Calculated properties

solid Ga(C4H10NO)(Me)2 (C4H10NO has SMILES CNCCC[O-]), molecular crystal, space group P21, 2 formula units per primitive cell / rev-vdW-DF2 / mean r(Ga–O) 1.906 Å / mean r(Ga–C) 1.984 Å / mean r(Ga–N) 2.072 Å / shortest intermolecular O···H distance 1.74 Å / shortest intermolecular C···H distance 2.59 Å / shortest intermolecular O···N distance 2.80 Å